Calculations on VBO4 [I-4] with DFT-r2SCAN (remark: signs depend on the cell's orientation) yield a second-harmonic coefficient (d31) of -7.09 pm/V and a second-harmonic coefficient (d14) of 3.62 pm/V.

With HSE06 + spin-orbit coupling, we obtain for electrons in vacancy-ordered double perovskite Rb2PdBr6 [Fm-3m] a highest power factor over relaxation time (300 K) of 7.8 ×10¹⁰ W/(m K² s), a highest power factor over relaxation time (600 K) of 20 ×10¹⁰ W/(m K² s) and a highest power factor over relaxation time (900 K) of 32 ×10¹⁰ W/(m K² s).